First-principles data

crystal & space group & system & theory & result \\
\hline
Ga₂GeTe (110) & I4̄2d, no. 122 & 4.2 Å film & HISS & ionization potential 5.60 eV \\
TaSnS₄ & C2/m, no. 12 & atomically thin sheet, 2 layers & rev-vdW-DF2 & calculated E_gap 0.00 eV \\